Computed values

PbSi7C8 [No. 156], at 20 GPa | GGA-PBEsol (remark: without LO-TO splitting) | highest optical phonon frequency at Γ: 1018 cm-1
ordered AlP0.875As0.125 [No. 146] | MACE-MPA-0 (machine-learned potential) (remark: without LO-TO splitting) | highest optical phonon frequency at Γ: 389 cm-1
Ca2InSbO6 [No. 123] | MACE-MPA-0+D3(BJ) (machine-learned potential) (remark: without LO-TO splitting) | highest optical phonon frequency at Γ: 789 cm-1
Cs2PbO3 [No. 36], at 1 GPa | GGA-PBEsol (remark: without LO-TO splitting) | highest optical phonon frequency at Γ: 576 cm-1
Cd5HgS3Se3 [No. 156] | r²SCAN (remark: without LO-TO splitting) | highest optical phonon frequency at Γ: 288 cm-1
Au2ZnSnTe4 [I-42m] | PET-OMat-S (machine-learned potential) (remark: without LO-TO splitting) | highest optical phonon frequency at Γ: 163 cm-1
sinoite (disilicon dinitride oxide), -3% biaxial strain in the (010) plane, other dimensions held | GGA-PBEsol (remark: without LO-TO splitting) | highest optical phonon frequency at Γ: 1080 cm-1
WC-type NbN [P-6m2] | r²SCAN (remark: without LO-TO splitting) | highest optical phonon frequency at Γ: 534 cm-1